Computed values

SevenNet-l3i5 (machine-learned potential) predicts that Cs2Sn2Br3Cl2I (Amm2) (remark: doubtful: the cell and its end members may not have kept one structure) has an E_mix (ref. Cs2Sn2Cl5I and Cs2Sn2Br5I, both Amm2) of 2.523 meV per atom.